First-principles data

formula, space group, method, result
pyrochlore La2Hf2O7, -, r²SCAN, incompressibility 176 GPa
P63/mmc BN (0001) on a Pbcn CaB2O4 (101) substrate, -, r2SCAN+rVV10, work of separation 0.249 J/m²; shortest nearest-neighbour distance across the interface 1.67 Å; dipole potential step across the interface 0.547 eV
P-3m1 MgO2H2 (0001) deposited on Fd-3m Si (100), -, r2SCAN+rVV10 with HSE06 band edges, valence band lineup (MgO2H2 measured from Si) -1.01 eV; conduction band lineup (MgO2H2 measured from Si) 4.41 eV
Fd-3m Mg2GeO4 (110) deposited on I-43m Li3NbO4 (110), -, r2SCAN+rVV10 with HSE06 band edges, valence band lineup (Mg2GeO4 measured from Li3NbO4) -1.15 eV; conduction band lineup (Mg2GeO4 measured from Li3NbO4) -1.39 eV
CaLa2Bi2, P4/mbm, r²SCAN, V/N 34.3 A^3/atom
Fm-3m PbSe (110) on a C2/m As2Te3 (201) substrate, -, r2SCAN+rVV10, work of separation 0.371 J/m²; shortest nearest-neighbour distance across the interface 3.24 Å; dipole potential step across the interface 0.118 eV
P4/nmm LaOCl(001) on Pm-3m BaSnO3(100), -, r2SCAN+rVV10, work of separation 0.625 J/m²; shortest nearest-neighbour distance across the interface 2.68 Å; dipole potential step across the interface -0.809 eV
P63/mmc AuSn (10-11) on an I4/mcm CuAl2 (110) substrate, -, r2SCAN+rVV10, work of separation 1.86 J/m²; shortest nearest-neighbour distance across the interface 2.45 Å; contact potential difference Φ(AuSn) − Φ(CuAl2) 0.0857 eV